{"formula": "SrLaVO4", "sg": "I4mm", "xc": "HISS", "remark": "doubtful: it includes the strain energy of another functional's geometry", "relative total energy (Cmmm phase taken as zero) [meV per atom]": -0.72}
{"formula": "CsRbCd2SbAs", "sg": "P1", "xc": "PET-OMAD-S (machine-learned potential)", "bulk modulus K [GPa]": 20}
{"formula": "PbSb2S4", "sg": "R-3m", "experimental value": "PbSb2S4 (zinkenite, F5_6 orthorhombic, Pnma): band gap = 1.13 eV (300 K, photoconductivity spectra)", "xc": "HSE", "calculated lowest direct band-gap energy E_dir [eV]": 0.966, "harmonic mean of the directional hole effective masses [m_0]": 0.817}
{"formula": "Hf5Ga3", "sg": "P4/mmm", "xc": "PET-OMat-S (machine-learned potential)", "remark": "doubtful: it relaxed to a cell whose proportions differ from the given one's by over 8%", "bulk modulus K [GPa]": 111}
{"formula": "LiO", "sg": "P63/mmc", "case": "started as wurtzite", "xc": "PBEsol+D3(BJ)", "remark": "doubtful: it includes the strain energy of another functional's geometry", "relative total energy (P63/mmc phase taken as zero) [meV per atom]": 591.4}
{"formula": "Ti3Pd2PtIn3", "sg": "P-62m", "case": "+3.6% uniaxial strain along [0001]", "xc": "HSE", "magnetization M [Bohr magnetons per atom]": 0.30}
{"formula": "Cu4MnTe4", "sg": "I-42m", "xc": "SevenNet-0 (machine-learned potential)", "G_Hill [GPa]": 11.92, "Young's modulus E in the Hill approximation [GPa]": 33.18, "c11 [GPa]": 56.47, "c12 [GPa]": 45.69, "c13 [GPa]": 46.79, "c33 [GPa]": 69.70}
{"formula": "LiTaO2", "sg": "P-6m2", "xc": "SCAN", "calculated E_gap [eV]": 0.00}
{"formula": "Co2IrNi3Ga2", "sg": "P-4m2", "xc": "GGA-PBEsol", "VRH Poisson's ratio": 0.326, "longitudinal sound velocity vl (polycrystalline) [km s⁻¹]": 5.471, "polycrystalline transverse sound velocity [km s⁻¹]": 2.782, "Debye temperature from elastic constants [K]": 410.1}
{"formula": "C8H18N2O4", "sg": "C2/m", "xc": "HSE06+D3(BJ)", "remark": "doubtful: it includes the strain energy of another functional's geometry", "E_f [eV atom⁻¹]": -0.46}
{"formula": "CaBSbO5", "sg": "P3121", "xc": "r2SCAN0", "calculated E_gap [eV]": 4.27}
{"formula": "Hf3NbRh12", "sg": "Im-3m", "case": "at 6 GPa", "xc": "r²SCAN", "D(E) averaged from about 0.4 eV below to about 0.4 eV above EF [states/eV per atom]": 0.735}
{"formula": "Nb2Pd", "sg": "Fmmm", "xc": "TM", "D(E) averaged from about 0.2 eV below to about 0.2 eV above EF [states/eV per atom]": 0.719, "average vF [10⁵ m/s]": 4.840}
{"formula": "Sc2GaAlN4", "sg": "P4mm", "xc": "GGA-PBEsol", "V/N [Å³/atom]": 10.2}
{"formula": "PtRu", "sg": "R-3m", "xc": "LDA", "D(E) averaged from about 0.2 eV below to about 0.2 eV above EF [states/eV per atom]": 1.425, "average vF [10⁵ m/s]": 4.332}
{"formula": "MgHF", "sg": "P4/nmm", "xc": "r²SCAN", "V/N [Å³/atom]": 9.4}
{"formula": "BaTiS4", "sg": "C2/c", "case": "under biaxial strain of +1% in the (100) plane", "xc": "GLLB-SC", "calculated E_gap [eV]": 2.42}
{"formula": "GaMnIr2", "sg": "P4/mmm", "xc": "r²SCAN", "c12 [GPa]": 127.3, "c13 [GPa]": 202.8, "c33 [GPa]": 313.3, "c44 [GPa]": 137.9, "largest local magnetic moment (spin contribution) [μB]": 3.711, "VRH Poisson's ratio": 0.334}
{"formula": "EuCo4Sb3", "sg": "P4/mmm", "xc": "GGA-PBEsol", "magnetization M [Bohr magnetons per atom]": 0.90}
{"formula": "Ag2CuSn2", "sg": "I4/mmm", "xc": "GGA-PBEsol", "remark": "without LO-TO splitting", "highest Γ-point phonon frequency [cm⁻¹]": 174}
{"formula": "MgNi2Ga", "sg": "Fm-3m", "xc": "PET-OMat-S (machine-learned potential)", "E_f [eV atom⁻¹]": -0.33}
{"formula": "PbGe2SSe2", "sg": "P3m1", "xc": "WC", "remark": "doubtful: it includes the strain energy of another functional's geometry", "E_f [eV atom⁻¹]": -0.34}
{"formula": "Sc4Ag2MgAl", "sg": "R-3m", "xc": "BEEF-vdW", "D(E) averaged from about 0.2 eV below to about 0.2 eV above EF [states/eV per atom]": 1.125}
{"formula": "YZn2O6", "sg": "P-31m", "xc": "TASK", "R at 589 nm [%]": 57.93, "real refractive index (589 nm)": 1.381, "k (589 nm)": 2.731, "real refractive index (193 nm)": 1.245, "k (193 nm)": 0.131}
{"formula": "Zr2Al3", "sg": "Fdd2", "case": "-2% biaxial strain in the (001) plane", "xc": "GGA-PBEsol", "D(E) averaged from about 0.2 eV below to about 0.2 eV above EF [states/eV per atom]": 0.549, "E_strained − E_unstrained [meV per atom]": 11.53, "avg. in-plane stress (+ = tension) [GPa]": -5.264}
{"formula": "CaTcF6", "sg": "Fm-3m", "xc": "GGA-PBEsol", "V/N [Å³/atom]": 18.0}
{"formula": "Nb5W4Cr", "sg": "P4/mmm", "xc": "r2SCAN+rVV10", "E_f [eV atom⁻¹]": 0.02}
{"formula": "Cs2LiMnH6", "sg": "P-3m1", "xc": "CAM-B3LYP", "calculated E_gap [eV]": 6.29}
{"formula": "RuTeCl", "sg": "P-1", "case": "P-1 configuration, 62% heteroatomic pairs", "xc": "rev-vdW-DF2", "V/N [Å³/atom]": 23.0}
{"formula": "MgTiN2", "sg": "P3m1", "xc": "GGA-PBEsol", "remark": "doubtful", "harmonic mean of the directional hole effective masses [m_0]": 0.493}
{"formula": "Ti5Nb", "sg": "Amm2", "case": "-1% uniaxial strain parallel to [001]", "xc": "r²SCAN", "calculated E_gap [eV]": 0.00}
{"formula": "MgZn5S6", "sg": "C222", "case": "-3% uniaxial strain parallel to [001]", "xc": "GW (G₀W₀@PBEsol)", "calculated E_gap [eV]": 3.40}